1. free-standing Hf0.5Zr0.5O2 slab (parent phase: antipolar orthorhombic Pbca, orientation: (100), cation layers: 6), indexed on a 10.0 × 5.2 × 5.1 Å cell, Hf and Zr in alternate planes, with 2 NH3 taken up on each face per 27 Å² cell: r2SCAN+rVV10 (remark: not checked against measurements; sensitive to the arrangement of H) absolute vacuum-level difference between the two surfaces 0.00 eV